Simulation summary

Compound; Symmetry; Case; Functional; Remark; Formation enthalpy [eV]
ordered Hg0.6Zn0.4Se0.2Te0.8; Cm, No. 8; V_Zn^{×} defect (next to 4 Te), 30-atom supercell, elemental reference states; DFT (PBEsol); -; 1.8
Ge2Si5; Cm; neutral Ge vacancy (site 3 of 4), 42-atom cell, Ge-rich; DFT (PBE); -; 3.2
GeSiCSn; R3m, No. 160; Ge_Si^{×} defect, biaxially strained by -2% in the (0001) plane (ordered-cell indices), supercell of 28 atoms, chemical potentials of the pure elements; optB88-vdW; doubtful: it includes the strain energy of another functional's geometry; 0.6
ordered In0.8Al0.2As0.4Sb0.6; Cm, No. 8; Sb_As^{×} defect (next to 3 Al and 1 In), 30-atom supercell, elemental reference states; DFT (PBEsol); -; 0.1
ordered Na0.5Li0.5TaO3; R3, No. 146; V_Li^{×} defect, 40-atom supercell, elemental reference states; DFT (PBE); doubtful: it includes the strain energy of another functional's geometry; 4.9
ordered Hf0.75Ti0.25N; Pm-3m, No. 221; V_Ti^{×} defect, 32-atom supercell, elemental reference states; DFT (PBE); doubtful; 1.7
W2MoN3; P-6m2, No. 187; V_N^{×} defect (next to 6 W), 24-atom supercell, elemental reference states; DFT (PBE); doubtful: it includes the strain energy of another functional's geometry; 0.6
ordered Cd0.5Zn0.5Se; R3m, No. 160; V_Se^{×} defect (next to 3 Cd and 1 Zn), 28-atom supercell under +2% (0001) biaxial strain ({111} of the parent cubic lattice), pure-element chemical potentials; PBE+D3(BJ); -; 2.2
ordered Mg0.5Cd0.5Ag; Fm-3m, No. 225; V_Mg^{×} defect, 32-atom supercell, elemental reference states; DFT (PBEsol); -; 1.7
anti-ReO3 Cu3N; -; V_N^{×} defect, 32-atom supercell, Cu-rich conditions; r2SCAN meta-GGA; -; 2.4
HfZrTiN3; P3m1, No. 156; V_N^{×} defect (next to 3 Ti and 3 Zr), 24-atom supercell, elemental reference states; DFT (PBE); -; 2.8
WNbS2Se2; P-6m2, No. 187; W_i^{×} defect, 24-atom supercell, elemental reference states; PET-OMAD-S (machine-learned potential); doubtful: it includes the strain energy of another functional's geometry; 1.3
BaPbZr2O6; Pmm2, No. 25; V_O^{×} defect (2-fold site), 30-atom supercell, elemental reference states; DFT (PBE); -; 5.0
ZrSnS3Se; P3m1, No. 156; V_Se^{×} defect, 24-atom supercell, elemental reference states; DFT-LDA; doubtful: it includes the strain energy of another functional's geometry; 3.5
L12 PdAu3; -; V_Au^{×} defect, 32-atom supercell, Au-rich conditions; SevenNet-0 (machine-learned potential); -; 0.7
ordered HfGe0.5Si0.5O4; I-4, No. 82; V_Hf^{×} defect (site 2 of 2), 24-atom supercell, elemental reference states; MACE-MPA-0 (machine-learned potential); -; 16.5
CuPt-ordered Ga2AsSb; R3m; neutral Ga vacancy (next to 3 As and 1 Sb), 28-atom cell, from the pure elements; DFT (PBE); -; 2.5
MoP; P3m1, No. 156; P_Mo^{×} defect, 36-atom supercell, P-rich conditions; PET-MAD-S 1.6 (machine-learned potential); -; 1.7
Ge11Si; P3m1, No. 156; V_Ge^{×} defect (site 4 of 11), 36-atom supercell, Ge-rich conditions; DFT (PBE); doubtful: it includes the strain energy of another functional's geometry; 1.6
YAuO2; P63/mmc, No. 194; V_O^{×} defect, biaxially strained by -1.5% in the (0001) plane, supercell of 32 atoms, pure-element chemical potentials; r2SCAN meta-GGA; doubtful: it includes the strain energy of another functional's geometry; 4.0
Si3GeO8; C2; neutral Si vacancy (site 2 of 2), 48-atom cell, from the pure elements; PBE+D3(BJ); doubtful: it includes the strain energy of another functional's geometry; 15.3
ordered W0.25Mo0.75Te2; P-6m2, No. 187; W_Te^{×} defect (site 3 of 4), 36-atom supercell, elemental reference states; rVV10; -; 4.4
baddeleyite-type HfO2; -; V_O^{×} defect (4-fold site), 24-atom supercell, Hf-rich conditions; MACE-MPA-0 (machine-learned potential); -; 0.9
paraelectric SbSI; Pnma; neutral Sb vacancy, 24-atom cell, from the pure elements; r2SCAN+D3(BJ); -; 2.7
In3P2Sb; I-4m2; neutral In vacancy (next to 2 P and 2 Sb), 30-atom cell, from the pure elements; DFT (PBEsol); -; 2.2
ordered Sn0.5Ge0.5; Pmma, No. 51; V_Sn^{×} defect, 32-atom supercell, Ge-rich conditions; DFT (PBE); -; 1.6
InBPSb; R3m, No. 160; V_In^{×} defect, 28-atom supercell, elemental reference states; rSCAN; doubtful: it includes the strain energy of another functional's geometry; 2.6
2H-MoTe2; P63/mmc; neutral Te vacancy, 24-atom cell, Mo-rich; rev-vdW-DF2; -; 2.5
HfNiSi; I-4m2; neutral Ni interstitial, under -0.75% of biaxial strain in the (001) plane (on the ordered crystal's own axes), 24-atom cell, from the pure elements; MACE-MPA-0 (machine-learned potential); -; 0.0
ordered Mg0.5Cd0.25Hg0.25Te; Pm, No. 6; V_Mg^{×} defect (site 2 of 2), 32-atom supercell, elemental reference states; DFT (PBEsol); -; 3.6
Ge7Si5; P3m1, No. 156; V_Ge^{×} defect (site 4 of 7), 48-atom supercell, Ge-rich conditions; optB88-vdW; doubtful: it includes the strain energy of another functional's geometry; 2.0
NbW2MoS8; P3m1, No. 156; Mo_W^{×} defect (site 1 of 2), 36-atom supercell, elemental reference states; DFT (PBE); doubtful: it includes the strain energy of another functional's geometry; -0.2